Calculated properties

Q: What does HSE06 hybrid DFT give for vacancy-compensated Sr-doped Pca2₁ HfO2, Sr on 3.12% of cation sites and vacancies on 1.56% of O sites (no applied stress, one SQS realization with cell contents Hf31SrO63)?
A: The ⟨ε^S⟩, static relative permittivity is 21.0, the static dielectric constant along the long a axis at fixed strain is 18.8, the b-axis static k value at fixed strain is 22.1 and the clamped static relative permittivity along the polar axis c is 22.2.

Task: estimate the DFT (PBEsol) result for tetragonal (P42/nmc) Hf0.5Zr0.5O2:Al with Al at a cation-site fraction of 6.25% and compensating V_O at an O-site fraction of 1.56% (epitaxial constraint: polar phase (111), biaxial strain +1%, orientation of lowest energy for this phase, 1 SQS, Hf15Zr15Al2O63) (remark: the same calculation in r2SCAN+rVV10 missed its lab check; the tetragonal cell is distorted, and is tetragonal only on average).
Answer: ⟨ε^S⟩, static relative permittivity 43.3, zero-frequency out-of-plane permittivity, strain-clamped, with the fourfold axis roughly 55° from the film normal 42.4, ε_min^S (static, smallest principal value) 19.8, ε2^S (static, ε1^S ≤ ε2^S ≤ ε3^S, principal values) 52.1 and largest eigenvalue of the static dielectric tensor at fixed strain 57.9

Q: What does DFT-LDA give for anatase-type TiO2 doped with 2 Ti-site Sc and 2 O-site F per 8 formula units (stress-free C2/m cell, most stable atomic arrangement found, axes from the ideal anatase lattice (a ≤ b), evaluated for a single domain at 0 K with strain clamped) (remark: the same calculation in r2SCAN+rVV10 missed its lab check)?
A: The mean static relative permittivity is 30.0, the static dielectric constant ε0 in the a direction is 34.6, the b-axis static k value is 38.1 and the static dielectric constant along c is 17.4.

Q: What does DFT (PBEsol) give for perovskite SrTiO3 with 1 La for Sr and 1 Al for Ti in 4 formula units (lowest arrangement found, (001) film at +3% biaxial strain, space group P1, pseudocubic axes a ≤ b, single domain at 0 K and fixed strain) (remark: the same calculation in r2SCAN+rVV10 missed its lab check; for one orientation of the dopants; the cell is polar, so this may be a frozen ferroelectric's response; omits the quantum motion that keeps real SrTiO3 non-polar)?
A: The mean static relative permittivity is 69.6, the out-of-plane static dielectric constant is 48.3, the static dielectric constant ε0 in the a direction is 73.3, the b-axis static k value is 87.2 and the static dielectric constant along c is 48.3.

Q: What does DFT-LDA give for tetragonal (P42/nmc) Hf0.5Zr0.5O2:Gd with Gd at a cation-site fraction of 12.5% and compensating V_O at an O-site fraction of 3.12% (epitaxial constraint: polar phase (001), biaxial strain 0%, orientation of lowest energy for this phase, 1 SQS, Hf14Zr14Gd4O62) (remark: the same calculation in r2SCAN+rVV10 missed its lab check; the tetragonal cell is distorted, and is tetragonal only on average)?
A: The ⟨ε^S⟩, static relative permittivity is 29.4, the static relative permittivity perpendicular to the film plane, strain held fixed, 4-fold axis lying in the plane is 28.5, the ε_min^S (static, smallest principal value) is 26.9, the ε2^S (static, ε1^S ≤ ε2^S ≤ ε3^S, principal values) is 29.6 and the largest eigenvalue of the static dielectric tensor at fixed strain is 31.8.

Q: What does DFT-LDA give for vacancy-compensated Ga-doped ZrO2 (monoclinic, P21/c) with 6.25% Ga on cation sites and 1.56% vacancies on O sites (epitaxial constraint: polar phase (001), biaxial strain -3%, orientation of lowest energy for this phase, 1 SQS, Zr30Ga2O63) (remark: not checked against measurements)?
A: The ⟨ε^S⟩, static relative permittivity is 18.5, the strain-clamped static relative permittivity normal to the film, longest cell axis out of plane and unique twofold axis in plane is 16.0, the average ion-clamped dielectric constant ε∞ is 5.28, the ε_min^S (static, smallest principal value) is 15.7, the ε2^S (static, ε1^S ≤ ε2^S ≤ ε3^S, principal values) is 19.1 and the largest eigenvalue of the static dielectric tensor at fixed strain is 20.8.

Task: estimate the r2SCAN+rVV10 result for tetragonal (P42/nmc) Hf0.5Zr0.5O2:Er with Er at a cation-site fraction of 6.25% and compensating V_O at an O-site fraction of 1.56% (epitaxial constraint: polar phase (111), biaxial strain 0%, orientation of lowest energy for this phase, 1 SQS, Hf15Zr15Er2O63) (remark: this method missed its lab check).
Answer: ⟨ε^S⟩, static relative permittivity 45.0, zero-frequency out-of-plane permittivity, strain-clamped, with the fourfold axis roughly 55° from the film normal 45.3, ε_min^S (static, smallest principal value) 20.2, ε2^S (static, ε1^S ≤ ε2^S ≤ ε3^S, principal values) 52.4 and largest eigenvalue of the static dielectric tensor at fixed strain 62.5

Task: estimate the r2SCAN meta-GGA result for monoclinic ZrO2 (P21/c) alloyed with Al and Ta at 6.25% and 6.25% of the metal sites, respectively (no applied stress, one SQS realization with cell contents Zr28Al2Ta2O64).
Answer: ⟨ε^S⟩, static relative permittivity 20.3, ε_min^S (static, smallest principal value) 16.8, ε2^S (static, ε1^S ≤ ε2^S ≤ ε3^S, principal values) 21.1 and largest eigenvalue of the static dielectric tensor at fixed strain 22.9

Task: estimate the DFT-LDA result for (Ga, H) co-doped anatase TiO2 (1 Ga_Ti + 1 H_i in 16 f.u.) (most stable ordering identified (P1), optimized at zero stress, undistorted anatase axes labeled so that a ≤ b, single-domain state at 0 K and fixed strain) (remark: the same calculation in r2SCAN+rVV10 missed its lab check).
Answer: mean static relative permittivity 40.9, static dielectric constant ε0 in the a direction 48.4, b-axis static k value 48.8 and static dielectric constant along c 25.4

Q: What does DFT-LDA give for vacancy-compensated Ca-doped Hf0.5Zr0.5O2 (monoclinic, P21/c) with 3.12% Ca on cation sites and 1.56% vacancies on O sites (epitaxial constraint: polar phase (001), biaxial strain 0%, orientation of lowest energy for this phase, 1 SQS, Zr16Hf15CaO63) (remark: not checked against measurements)?
A: The ⟨ε^S⟩, static relative permittivity is 18.2, the strain-clamped static relative permittivity normal to the film, longest cell axis out of plane and unique twofold axis in plane is 15.2, the average ion-clamped dielectric constant ε∞ is 5.10, the ε_min^S (static, smallest principal value) is 15.0, the ε2^S (static, ε1^S ≤ ε2^S ≤ ε3^S, principal values) is 19.4 and the largest eigenvalue of the static dielectric tensor at fixed strain is 20.2.

Q: What does DFT (PBEsol) give for monoclinic ZrO2 (P21/c) alloyed with Y and Nb at 6.25% and 6.25% of the metal sites, respectively (epitaxial constraint: polar phase (001), biaxial strain +2%, orientation of lowest energy for this phase, 1 SQS, Zr28Y2Nb2O64) (remark: not checked against measurements)?
A: The ⟨ε^S⟩, static relative permittivity is 21.3, the εr,⊥ (static, clamped), long axis and twofold axis in the film's plane is 24.3, the average ion-clamped dielectric constant ε∞ is 5.33, the ε_min^S (static, smallest principal value) is 17.6, the ε2^S (static, ε1^S ≤ ε2^S ≤ ε3^S, principal values) is 21.7 and the largest eigenvalue of the static dielectric tensor at fixed strain is 24.4.

Q: What does HSE06 hybrid DFT give for vacancy-compensated Dy-doped Pca2₁ ZrO2, Dy on 18.8% of cation sites and vacancies on 4.69% of O sites (no applied stress, one SQS realization with cell contents Zr26Dy6O61) (remark: the polar phase is strongly distorted; a more distorted form of the stress-free polar phase is lower)?
A: The ⟨ε^S⟩, static relative permittivity is 27.3, the static dielectric constant along the long a axis at fixed strain is 22.7, the b-axis static k value at fixed strain is 26.2 and the clamped static relative permittivity along the polar axis c is 32.8.

Task: estimate the r2SCAN+rVV10 with PBEsol's Born charges and ε∞ result for (Pb, H) co-doped anatase TiO2 (1 Pb_Ti + 2 H_i in 8 f.u.) (most stable ordering identified (P2), optimized at zero stress, undistorted anatase axes labeled so that a ≤ b, single-domain state at 0 K and fixed strain) (remark: this method missed its lab check).
Answer: mean static relative permittivity 33.2, static dielectric constant ε0 in the a direction 35.9, b-axis static k value 35.9 and static dielectric constant along c 27.9

Task: estimate the r2SCAN+rVV10 result for tetragonal (P42/nmc) HfO2:Ba with Ba at a cation-site fraction of 3.12% and compensating V_O at an O-site fraction of 1.56% (epitaxial constraint: polar phase (111), biaxial strain +2%, orientation of lowest energy for this phase, 1 SQS, Hf31BaO63) (remark: this method missed its lab check; the tetragonal cell is distorted, and is tetragonal only on average; linear only in small fields).
Answer: ⟨ε^S⟩, static relative permittivity 36.8, zero-frequency out-of-plane permittivity, strain-clamped, with the fourfold axis roughly 55° from the film normal 26.1, ε_min^S (static, smallest principal value) 25.5, ε2^S (static, ε1^S ≤ ε2^S ≤ ε3^S, principal values) 32.3 and largest eigenvalue of the static dielectric tensor at fixed strain 52.5

Task: estimate the r2SCAN+rVV10 with PBEsol's Born charges and ε∞ result for (Er, H) co-doped anatase TiO2 (1 Er_Ti + 1 H_i in 8 f.u.) (energetically preferred among the configurations studied, no residual stress, space group No. 8 (Cm), a ≤ b (ideal anatase host axes), monodomain at 0 K with strain held fixed) (remark: this method missed its lab check; functionals disagree over twofold along one direction; functionals disagree on whether it's polar; the cell is polar, so this may be a frozen ferroelectric's response).
Answer: mean static relative permittivity 58.7, static dielectric constant ε0 in the a direction 44.1, b-axis static k value 109 and static dielectric constant along c 23.5

Q: What does DFT (PBEsol) give for monoclinic HfO2 (P21/c) alloyed with La and Nb at 3.12% and 3.12% of the metal sites, respectively (no applied stress, one SQS realization with cell contents Hf30LaNbO64)?
A: The ⟨ε^S⟩, static relative permittivity is 19.1, the ε_min^S (static, smallest principal value) is 15.5, the ε2^S (static, ε1^S ≤ ε2^S ≤ ε3^S, principal values) is 19.9 and the largest eigenvalue of the static dielectric tensor at fixed strain is 22.0.

Task: estimate the DFT (PBEsol) result for Ga/F co-doped SrTiO3 perovskite (1 Ga replacing Ti and 1 F replacing O per 4 f.u.) (lowest-energy configuration found, zero stress, space group Pm, pseudocubic axes a ≤ b ≤ c, single-domain response at 0 K and constant strain) (remark: the same calculation in r2SCAN+rVV10 missed its lab check; the cell is polar, so this may be a frozen ferroelectric's response; omits the quantum motion that keeps real SrTiO3 non-polar).
Answer: mean static relative permittivity 76.2, static dielectric constant ε0 in the a direction 84.3, b-axis static k value 78.8 and static dielectric constant along c 65.3

Q: What does DFT (PBEsol) give for tetragonal (P42/nmc) ZrO2:Tm with Tm at a cation-site fraction of 12.5% and compensating V_O at an O-site fraction of 3.12% (no applied stress, one SQS realization with cell contents Zr28Tm4O62) (remark: the same calculation in r2SCAN+rVV10 missed its lab check)?
A: The ⟨ε^S⟩, static relative permittivity is 35.7, the ε_min^S (static, smallest principal value) is 27.1, the ε2^S (static, ε1^S ≤ ε2^S ≤ ε3^S, principal values) is 38.5 and the largest eigenvalue of the static dielectric tensor at fixed strain is 41.4.

Q: What does DFT (PBEsol) give for monoclinic (P21/c) HfO2 with Al on 6.25% of the cation sites and compensating vacancies on 1.56% of the O sites (clamped to the polar phase's (001) plane at +2% biaxial strain, in its own lowest orientation, one quasi-random Hf30Al2O63 cell) (remark: not checked against measurements)?
A: The ⟨ε^S⟩, static relative permittivity is 17.9, the εr,⊥ (static, clamped), long axis and twofold axis in the film's plane is 20.2, the average ion-clamped dielectric constant ε∞ is 4.82, the ε_min^S (static, smallest principal value) is 15.2, the ε2^S (static, ε1^S ≤ ε2^S ≤ ε3^S, principal values) is 18.1 and the largest eigenvalue of the static dielectric tensor at fixed strain is 20.4.

Task: estimate the DFT-LDA result for CaTiO3 perovskite (1 Mg_Ti + 1 O vacancy per 8 f.u.) (most stable configuration found, fully relaxed, P1 symmetry, pseudocubic a ≤ b ≤ c, clamped single-domain values at 0 K) (remark: the same calculation in r2SCAN+rVV10 missed its lab check; the cell is polar, so this may be a frozen ferroelectric's response; r2SCAN+rVV10 overestimates undoped CaTiO3's permittivity).
Answer: mean static relative permittivity 102, static dielectric constant ε0 in the a direction 77.0, b-axis static k value 110 and static dielectric constant along c 120

Task: estimate the r2SCAN meta-GGA result for Ti-doped t-Hf0.5Zr0.5O2 (P42/nmc, 6.25% Ti on cation sites) (epitaxial constraint: polar phase (111), biaxial strain +2%, orientation of lowest energy for this phase, 1 SQS, Hf15Zr15Ti2O64) (remark: the same calculation in r2SCAN+rVV10 missed its lab check; the tetragonal cell is distorted, and is tetragonal only on average).
Answer: ⟨ε^S⟩, static relative permittivity 52.6, zero-frequency out-of-plane permittivity, strain-clamped, with the fourfold axis roughly 55° from the film normal 35.0, ε_min^S (static, smallest principal value) 18.9, ε2^S (static, ε1^S ≤ ε2^S ≤ ε3^S, principal values) 42.3 and largest eigenvalue of the static dielectric tensor at fixed strain 96.6

Q: What does DFT (PBEsol) give for polar orthorhombic (Pca21) Hf0.5Zr0.5O2 with La on 12.5% of the cation sites and Nb on 12.5% of the cation sites (stress-free, one quasi-random Hf12Zr12La4Nb4O64 cell) (remark: linear only in small fields)?
A: The ⟨ε^S⟩, static relative permittivity is 35.8, the static dielectric constant along the long a axis at fixed strain is 25.2, the b-axis static k value at fixed strain is 33.5 and the clamped static relative permittivity along the polar axis c is 48.5.

Q: What does r2SCAN meta-GGA give for P21/c ZrO2 (lattice-matched to the polar phase's (001) plane under 0% biaxial strain, in its own preferred orientation by energy) (remark: not checked against measurements)?
A: The ⟨ε^S⟩, static relative permittivity is 20.2, the strain-clamped static relative permittivity normal to the film, longest cell axis out of plane and unique twofold axis in plane is 16.8, the average ion-clamped dielectric constant ε∞ is 4.89, the ε_min^S (static, smallest principal value) is 16.5, the ε2^S (static, ε1^S ≤ ε2^S ≤ ε3^S, principal values) is 21.8 and the largest eigenvalue of the static dielectric tensor at fixed strain is 22.4.

Task: estimate the r2SCAN meta-GGA result for monoclinic ZrO2 (P21/c) alloyed with Sr and W at 3.12% and 3.12% of the metal sites, respectively (no applied stress, one SQS realization with cell contents Zr30SrWO64).
Answer: ⟨ε^S⟩, static relative permittivity 21.1, ε_min^S (static, smallest principal value) 17.1, ε2^S (static, ε1^S ≤ ε2^S ≤ ε3^S, principal values) 22.2 and largest eigenvalue of the static dielectric tensor at fixed strain 24.0

Q: What does r2SCAN meta-GGA give for polar orthorhombic (Pca21) ZrO2 with Be on 6.25% of the cation sites and compensating vacancies on 3.12% of the O sites (stress-free, one quasi-random Zr30Be2O62 cell)?
A: The ⟨ε^S⟩, static relative permittivity is 23.9, the static dielectric constant along the long a axis at fixed strain is 20.7, the b-axis static k value at fixed strain is 25.2 and the clamped static relative permittivity along the polar axis c is 25.6.

Task: estimate the DFT (PBEsol) result for tetragonal (P42/nmc) Hf0.5Zr0.5O2:Sr with Sr at a cation-site fraction of 6.25% and compensating V_O at an O-site fraction of 3.12% (epitaxial constraint: polar phase (001), biaxial strain -2%, orientation of lowest energy for this phase, 1 SQS, Hf15Zr15Sr2O62) (remark: the same calculation in r2SCAN+rVV10 missed its lab check; the tetragonal cell is distorted, and is tetragonal only on average).
Answer: ⟨ε^S⟩, static relative permittivity 30.7, mechanically clamped static dielectric constant in the film's thickness direction, with the fourfold axis in that direction 28.0, ε_min^S (static, smallest principal value) 25.1, ε2^S (static, ε1^S ≤ ε2^S ≤ ε3^S, principal values) 29.7 and largest eigenvalue of the static dielectric tensor at fixed strain 37.2

Task: estimate the r2SCAN+rVV10 result for tetragonal P42/nmc Hf0.5Zr0.5O2 with Ga and V substituting 9.38% and 9.38% of the cations, respectively (no applied stress, one SQS realization with cell contents Hf13Zr13Ga3V3O64) (remark: this method missed its lab check; the tetragonal cell is distorted, and is tetragonal only on average).
Answer: ⟨ε^S⟩, static relative permittivity 30.4, ε_min^S (static, smallest principal value) 18.4, ε2^S (static, ε1^S ≤ ε2^S ≤ ε3^S, principal values) 32.0 and largest eigenvalue of the static dielectric tensor at fixed strain 40.8

Task: estimate the r2SCAN+rVV10 result for monoclinic HfO2 (P21/c) alloyed with Lu and Ta at 12.5% and 12.5% of the metal sites, respectively (no applied stress, one SQS realization with cell contents Hf24Lu4Ta4O64).
Answer: ⟨ε^S⟩, static relative permittivity 18.1, ε_min^S (static, smallest principal value) 14.7, ε2^S (static, ε1^S ≤ ε2^S ≤ ε3^S, principal values) 18.9 and largest eigenvalue of the static dielectric tensor at fixed strain 20.7

Q: What does DFT-LDA give for monoclinic (P21/c) ZrO2 with Ga on 3.12% of the cation sites and F on 1.56% of the anion sites (stress-free, one quasi-random Zr31GaO63F cell)?
A: The ⟨ε^S⟩, static relative permittivity is 19.2, the ε_min^S (static, smallest principal value) is 15.8, the ε2^S (static, ε1^S ≤ ε2^S ≤ ε3^S, principal values) is 20.2 and the largest eigenvalue of the static dielectric tensor at fixed strain is 21.7.

Q: What does DFT-LDA give for Si-doped polar orthorhombic (Pca2_1) Hf0.5Zr0.5O2 with Si on 6.25% of the cation sites and uncompensated vacancies on 3.12% of the O sites (no applied stress, one SQS realization with cell contents Hf15Zr15Si2O62) (remark: not checked against measurements)?
A: The ⟨ε^S⟩, static relative permittivity is 26.5, the average ion-clamped dielectric constant ε∞ is 5.62, the static dielectric constant along the long a axis at fixed strain is 19.5, the b-axis static k value at fixed strain is 28.3 and the clamped static relative permittivity along the polar axis c is 31.7.

Q: What does DFT (PBEsol) give for zirconium-doped Pca2_1 HfO2 (25% of cation sites) with the dopants filling neighbouring cation planes perpendicular to the polar c axis successively (relaxed lattice, Hf24Zr8O64 simulation cell)?
A: The ⟨ε^S⟩, static relative permittivity is 23.2, the static dielectric constant along the long a axis at fixed strain is 20.6, the b-axis static k value at fixed strain is 25.8 and the clamped static relative permittivity along the polar axis c is 23.3.

Q: What does DFT-LDA give for monoclinic (P21/c) HfO2 with Sr on 6.25% of the cation sites and compensating vacancies on 3.12% of the O sites (clamped to the polar phase's (001) plane at +2% biaxial strain, in its own lowest orientation, one quasi-random Hf30Sr2O62 cell) (remark: not checked against measurements)?
A: The ⟨ε^S⟩, static relative permittivity is 17.7, the εr,⊥ (static, clamped), long axis and twofold axis in the film's plane is 19.4, the average ion-clamped dielectric constant ε∞ is 4.84, the ε_min^S (static, smallest principal value) is 15.2, the ε2^S (static, ε1^S ≤ ε2^S ≤ ε3^S, principal values) is 18.2 and the largest eigenvalue of the static dielectric tensor at fixed strain is 19.8.